First-principles data

At the HSE06 on r²SCAN geometries level, an O atom (bonded to 1 Ga and 2 Zn; 2.77 Å from the defect) at an O vacancy (charge 0; the missing O was bonded to 1 In, 1 Ga and 2 Zn; nearest metals Ga at 1.7 Å, Zn at 1.7 Å, In at 1.8 Å, Zn at 2.3 Å and In at 3.4 Å) in amorphous In-Ga-Zn-O (In:Ga:Zn = 1:1:2) (remark: such values missed their lab check; a learned potential made the glass) shows an electric quadrupole coupling constant C_Q of the O-17 nucleus of 4.06 MHz.

According to DFT (r2SCAN), Mg on Ga's site at the Ga core of the 90° Shockley partial in GaAs (space group F-43m) (Burgers vector 1/6⟨112⟩, line along ⟨110⟩, glide plane (111), core structure: glide set, with the double-period reconstruction, one defect per 16.0 Å of line) (remark: this method missed its lab check in Si; includes the potential of a charged line, which depends on the cell) has a dislocation binding energy with the Fermi level at the middle of the band gap, positive if attractive, defect charge -1 in the bulk and +1 at the dislocation core of 0.24 eV and a defect–dislocation interaction energy at defect charge q = -1, with attraction counted as positive of 0.23 eV.

At the DFT (r2SCAN) level, β-Ga2O3 (C2/m) with Ti on 2.5% of the Ga sites (9.5×10²⁰ cm⁻³) (periodic array of neutral dopants, site beside 6 O, at the undoped r2SCAN lattice, no spin-orbit coupling) (remark: not checked against measurements; dopant states pin the Fermi level, so the carrier count is an estimate) shows a mean energy of the second-lowest majority-spin Ti d level in the conduction band (above the valence band edge) of 4.49 eV, a bottom of the second-lowest majority-spin Ti d level in the conduction band (above the valence band edge) of 4.32 eV, a top of the second-lowest majority-spin Ti d level in the conduction band (above the valence band edge) of 4.71 eV, a filling of the second-lowest majority-spin Ti d level in the conduction band of 0.0 % and a share on Ti of the second-lowest majority-spin Ti d level in the conduction band of 78 %.

At the harmonic transition-state theory on optB88-vdW//rev-vdW-DF2 level, the step in which adsorbed CHCHCHCCHCHC and adsorbed O react to give adsorbed CCHCHCCHCHC and adsorbed OH on Rh(211) (remark: the same calculation in rev-vdW-DF2 missed its lab check on barriers) shows a 200 °C forward rate constant per site at unit coverages, log10(k/s⁻¹) of -1.6, a 300 °C forward rate constant per site at unit coverages, log10(k/s⁻¹) of 1.0, a 400 °C forward rate constant per site at unit coverages, log10(k/s⁻¹) of 2.7 and a base-10 logarithm of the per-site reverse rate constant in s⁻¹ at 300 °C and unit coverages of -5.0.

At the scalar-relativistic PBE0 level, an isolated pair of neutral Sc atoms (lowest electronic state found, relative to the separate atoms) (remark: not checked against measurements) shows an E_int at R = 1.1 Å of 51.09 eV, an E_int at R = 1.2 Å of 33.60 eV, an E_int at R = 1.3 Å of 21.89 eV, an E_int at R = 1.4 Å of 14.02 eV, an E_int at R = 1.5 Å of 8.652 eV and an E_int at R = 1.6 Å of 5.068 eV.

According to r²SCAN+rVV10, an unsupported (110) nanosheet comprising 8 cationic layers of orthorhombic Pca21-Hf0.5Zr0.5O2 (polar axis c, Hf and Zr in alternate planes, in-plane lattice relaxed, with areas as cut, bare) (remark: not checked against measurements) has an average surface M–O_2c bond length of 2.00 Å, an average Bader charge on surface O atoms bonded to 2 cations of -1.26 e, an average surface M–O_3c bond length of 2.11 Å and an average Bader charge on surface O atoms bonded to 3 cations of -1.31 e.

According to r²SCAN+rVV10 on r²SCAN geometries, interstitially incorporated Al in amorphous GeO2 (+3 charge state, Fermi level at the middle of the gap, averaged over supercells using the most stable site in each) (remark: not checked against measurements; a learned potential made the glass) has an E_sol vs. bulk Al of -2.38 eV and a solution energy relative to a free Al atom of -6.12 eV.

According to DFT (r2SCAN), a Zn atom (bonded to 5 O; 3.90 Å from the defect) at an O vacancy (charge 0; the missing O was bonded to 1 In and 3 Zn; nearest metals Zn at 1.6 Å, Zn at 1.8 Å, In at 1.9 Å, Zn at 3.1 Å and Zn at 3.2 Å) in amorphous In-Zn oxide (In:Zn = 1:3) (remark: such values missed their lab check; a learned potential made the glass; it may ionize in a larger cell) has a ⁶⁷Zn quadrupolar coupling constant C_Q of -16.6 MHz and an asymmetry parameter η of the electric field gradient tensor of 0.32.

According to RPBE on r²SCAN geometries, vacancy-mediated migration of Cu in TiTaN2 (space group I4_1/amd) (atomically ordered alloy, impurity substituting for nitrogen and paired with a vacant nitrogen site) (remark: the same calculation in r2SCAN missed its lab check; diffusion in real samples may be far faster) has an E_a for diffusion, equilibrium c_v, vs. N2 of 3.44 eV.

According to r²SCAN+rVV10, the reaction CoCp(CO)2 → Co(C5H5)(CO)* + CO* (CoCp(CO)2 = dicarbonyl(cyclopentadienyl)cobalt) at a full inhibitor layer of bis(dimethylamino)dimethylsilane (bound by SiMe2(NMe2)2 → SiC6H17N2* + ½ H2; 1.9 per nm²) on clean Ru(0001) surface (supercell area of 1.57 nm²) (remark: the inhibitors move aside, over an unknown barrier) has an interatomic distance between the reacting cobalt and carbon atoms at the transition state of 2.31 Å, an interatomic distance between the reacting cobalt and ruthenium atoms at the transition state of 2.59 Å and an interatomic distance between the reacting carbon and ruthenium atoms at the transition state of 1.94 Å.

According to ωB97M-V//ωB97X-D3(BJ), gaseous Hf(CH2tBu)Cl3 (name: trichloro(neopentyl)hafnium) has a C 2p contribution to the hole orbital after ionisation without geometry relaxation of 69 %, a Hf 5d contribution to the hole orbital after ionisation without geometry relaxation of 13 %, a H 1s contribution to the hole orbital after ionisation without geometry relaxation of 6 % and a root-mean-square orbital radius r_rms of the electron removed by vertical ionization of 1.8 Å.

According to RPBE, Ru-doped Σ9 (221)[1-10] symmetric tilt grain boundary in bcc Mo (solute concentration at the boundary of 1 atom/0.89 nm²) (remark: only its sign in r2SCAN was checked against measurements) has a Rice-Wang ΔW_sep per solute, most favorable free-surface site on either side of the fracture (< 0 embrittling) of 0.44 eV.

According to HISS, N on Al's site in wurtzite AlN (space group P63mc) (net spin 1 μB at charge -1 and 2 μB at charge -2) (remark: one vibration describes it poorly; such values missed their lab check) has a Huang-Rhys parameter for charge state -1, from the relaxed geometry of charge state -2 of 18, an effective phonon frequency ħΩ for charge state -1 in the -1/-2 configuration coordinate diagram of 80 meV, an effective phonon frequency ħΩ for charge state -2 in the -1/-2 configuration coordinate diagram of 36 meV and a FWHM at 0 K of the luminescence from hole capture by a centre of charge -2 of 0.44 eV.

According to PBE0-D3(BJ)//ωB97X-D3(BJ), gaseous AsCl2(NEtMe) (name: dichloro(ethylmethylamino)arsine) (remark: not checked against measurements) has an ionization energy without geometry relaxation of 8.88 eV, an adiabatic EA of 1.32 eV and an anion vertical detachment energy of 3.07 eV.

At the DFT (r2SCAN) level, an O atom (bonded to 2 Ga and 2 Zn; 3.79 Å from the defect) at an O vacancy holding one H (charge -1; as H on metal; the missing O was bonded to 3 Ga; nearest metals Ga at 1.4 Å, In at 2.1 Å, Zn at 2.4 Å, Ga at 3.3 Å and Ga at 3.4 Å) in amorphous In-Ga-Zn-O (In:Ga:Zn = 1:3:2) (remark: not checked against measurements; a learned potential made the glass; metals trap two of the electrons, and in HSE06 such forms are almost never as stable as charge +1; without the cell's charged background, about 0.2 eV higher per unit of positive charge; with the core hole its sign may differ) shows an O 1s binding energy shift in the initial-state approximation, relative to the O mean in the pristine film of 0.49 eV and an initial-state O 1s core-level shift (CLS) from the same atom's binding energy in the pristine structure of -0.26 eV.

At the LDA on r²SCAN+rVV10 geometries level, an isolated TiO2(100) slab of 8 cation layers cleaved from bulk anatase (I41/amd) (2×1 lateral supercell (A = 72 Å²), top and bottom surfaces each carrying 10 H2O) (remark: not checked against measurements; these methods wrongly put other TiO2 phases below rutile) shows a formation energy from bulk rutile (P42/mnm) and free H2O molecules at 0 K of -488.2 meV per cation and a relative energy of the corresponding bulk phase (bulk rutile, P42/mnm, taken as zero) of -35.8 meV per cation.

According to scalar-relativistic PBE0, a two-atom system of uncharged Mn and Tc in free space (lowest state found, referenced to the free atoms) (remark: not checked against measurements) has an E_int at R = 0.25 Å of 10921.4 eV, an E_int at R = 0.3 Å of 7114.5 eV, an E_int at R = 0.35 Å of 4751.9 eV, an E_int at R = 0.4 Å of 3312.9 eV, an E_int at R = 0.45 Å of 2371.4 eV and an E_int at R = 0.5 Å of 1735.4 eV.

According to optB88-vdW//r²SCAN+rVV10, the reaction MoCl5 → MoCl4* + Cl* at a full inhibitor layer of acetic acid (bound by AcOH + OH* → C2H3O2* + H2O; 4.5 per nm²), less one molecule per cell, on hydroxylated m-ZrO2(-111) with 4.5 bridging OH/nm² (supercell area of 1.33 nm²) (remark: not checked against measurements) has a reaction energy from the separated reactants to the adsorbed products of -0.78 eV.

At the scalar-relativistic LDA level, a two-atom system of uncharged S and Hf in free space (lowest state found, referenced to the free atoms) (remark: not checked against measurements) shows an E_int at R = 0.25 Å of 10656.1 eV, an E_int at R = 0.3 Å of 6764.9 eV, an E_int at R = 0.35 Å of 4514.5 eV, an E_int at R = 0.4 Å of 3128.4 eV, an E_int at R = 0.45 Å of 2214.6 eV and an E_int at R = 0.5 Å of 1586.3 eV.

According to a collision-limit estimate on CCSD(T)//PBE0-D3(BJ), the gas-phase reaction BiH2(SiMe3) → BiH2 + SiMe3 (remark: not checked against measurements) has a log10 of the upper-bound first-order rate constant (s⁻¹) in the high-pressure limit at 200 °C of -7.5, a log10 of the upper-bound first-order rate constant (s⁻¹) in the high-pressure limit at 300 °C of -3.1 and a log10 of the upper-bound first-order rate constant (s⁻¹) in the high-pressure limit at 400 °C of 0.0.

At the PBEsol + transition-state theory with r²SCAN vibrations level, the Ni adatom on the Al-terminated (111) surface of CsCl-type NiAl (bulk-terminated, minimum-surface-energy termination) (remark: the same calculation in r2SCAN missed its lab check on pure metals' adatoms; this ideal face wouldn't be stable in equilibrium) shows a log10 D_defect (cm²/s) at 300 °C of -15.3.

According to DFT (r2SCAN), an O atom (bonded to 3 Ga; 2.13 Å from the defect) at an O vacancy (charge +2; the missing O was bonded to 4 Ga; nearest metals Ga at 1.9 Å, Ga at 2.1 Å, Ga at 2.2 Å, Ga at 2.4 Å and Ga at 3.6 Å) in amorphous ternary oxide containing gallium and zinc in a mole ratio of 5 to 1 (remark: not checked against measurements; a learned potential made the glass; without the cell's charged background, about 0.2 eV higher per unit of positive charge; with the core hole its sign may differ) has an O 1s binding energy shift in the initial-state approximation, relative to the O mean in the pristine film of 0.91 eV and an initial-state O 1s core-level shift (CLS) from the same atom's binding energy in the pristine structure of 1.09 eV.

At the r²SCAN ΔSCF on r²SCAN+rVV10 geometries level, a C atom (bonded to 3 H and S) of intact adsorbed MeSO3H on pristine TiN (100) facet (coverage = 0.86/nm2) (remark: not checked against measurements; at best metastable, as a reacted form is lower) shows a core-level C 1s binding-energy shift (relative to C bonded to 3 H and S in gaseous MeSO3H, after adding the adsorbate-free surface's work function) of -1.93 eV, an initial-state part of the C 1s shift (relative to C bonded to 3 H and S in gaseous MeSO3H, after adding the adsorbate-free surface's work function) of 0.56 eV and a final-state (screening) part of the C 1s shift (relative to C bonded to 3 H and S in gaseous MeSO3H, after adding the adsorbate-free surface's work function) of -2.49 eV.

At the transition-state theory on r²SCAN+rVV10 level, the reaction Ge2H6(g) → GeH3* + GeH3* (dissociative adsorption; the two halves go to facing atoms of two dimer rows) at whichever two nearby dimer atoms give the lowest path (bare Si and bare Si) on clean strained Si(001)-(2×1), ε_∥ = −1.5% (surface supercell of 2.29 nm²) (remark: this method missed its lab check on barriers; a state with two lone dangling bonds may have a lower, spin-polarized form) shows a log10 k (s⁻¹) for barrier crossing from the adsorbed state, 800 °C of 9.7 and a log10 k (s⁻¹) for barrier crossing from the adsorbed state, 1000 °C of 10.2.

According to r²SCAN-D4//ωB97X-D3(BJ), the gas-phase dissociative ionization e⁻ + HfH(vinyl)3 → Hf(vinyl)3 + H⁺ + 2 e⁻ (remark: not checked against measurements) has a thermochemical threshold at 0 K of 16.83 eV.

At the r²SCAN-D4//ωB97X-D3(BJ) level, the product complex for the gas-phase ligand-exchange reaction ReCl5 + Si2H6 → ReHCl4 + SiH3SiH2Cl (triplet multiplicity) (remark: not checked against measurements; strong spin-orbit coupling is left out) shows a ΔH(298 K) relative to separated reactants of -46.9 kJ mol⁻¹.

At the HSE06 ΔSCF on r²SCAN geometries level, a Zn atom (neighbours O at 1.88, 1.92 and 1.95 Å; H at 1.67 Å; nearest metal Zn at 2.96 Å; 1.67 Å from the defect) at interstitial H (charge -1; as H on metal; nearest metals Zn at 1.7 Å, In at 1.8 Å, In at 3.1 Å, Zn at 3.1 Å and In at 3.3 Å) in amorphous ternary oxide containing indium and zinc in a mole ratio of 1 to 1 (remark: not checked against measurements; a learned potential made the glass; usually not the lowest form at this charge; includes a lasting rearrangement of the glass; without the cell's charged background, about 0.2 eV higher per unit of positive charge) shows a XPS chemical shift ΔE_b of the Zn 2p level relative to its mean in the defect-free film of -0.24 eV.

At the HSE06-D3(BJ)//r²SCAN+rVV10 level, the etch step (*N)2(*NH)SiF + HF(g) → (*N)2SiF2···*NH2 (HF adding across the Si-N back bond (to *NH)) on β-Si3N4(0001) with surface group densities of 6.0 nm⁻² for OH and 6.0 nm⁻² for NH (in-plane cell area of 1.50 nm²) (remark: one edge is a state of the slab's back; the surface is metastable, as it has a lower form) shows a calculated band gap of the thin slab before the reaction step, including surface states of 4.99 eV, a pre-reaction highest occupied energy level of the slab with respect to vacuum of -7.22 eV, an E_LUMO (slab, before reaction, vs. vacuum) of -2.22 eV, a calculated band gap of the thin slab at the transition state, including surface states of 5.03 eV and a calculated band gap of the thin slab with adsorbed products, including surface states of 5.01 eV.

According to harmonic transition-state theory on optB88-vdW//rev-vdW-DF2, scission of surface-bound Rh(PF3)4 into surface-bound Rh(PF3)3 and PF3 on the Al/Rh termination of RhAl(110) (remark: the same calculation in rev-vdW-DF2 missed its lab check on barriers; the saddle has no imaginary mode on a rigid slab) has a log10 of the rate constant of the forward reaction in s⁻¹ at 200 °C of 11.6, a log10 of the rate constant of the forward reaction in s⁻¹ at 300 °C of 11.7, a log10 of the rate constant of the forward reaction in s⁻¹ at 400 °C of 11.7 and a base-10 logarithm of the per-site reverse rate constant in s⁻¹ at 300 °C and unit coverages of -5.1.

According to hybrid DFT (HSE06), N-doped amorphous In-Zn-O (one N_O, In:Zn = 2:1) (at an O site with original Zn–O bonds of 1.94 and 2.03 Å and In–O bonds of 2.19 and 2.20 Å) (remark: a learned potential made the glass; not checked against measurements, and a related check on crystals missed; a single hole may be bound too weakly; one site in one model) has a (+1/0) CTL below the CBM of 0.40 eV, a (0/-1) CTL below the CBM of 0.55 eV, a (+1/0) CTL above the VBM of 1.50 eV and a (0/-1) CTL above the VBM of 1.34 eV.

At the r²SCAN with HSE06 band edges level, Nb on Ta's site in B-Ta2O5 (space group C2/c) (in the growth that favours it most, with chemical potentials relative to the elements of -1.08 eV for Nb and -1.69 eV for Ta) (remark: not checked against measurements) shows a formation energy at the VBM for charge state 0 of 0.11 eV, a formation energy at the VBM for charge state -1 of 4.40 eV and a defect formation energy at mid-gap of 0.11 eV.

At the r²SCAN+rVV10//rev-vdW-DF2 level, the reaction NH3* + I* → NH2* + HI* on Al-terminated Al3Ta(110) (remark: not checked against measurements) shows an energy of reaction with all species adsorbed separately of 1.21 eV.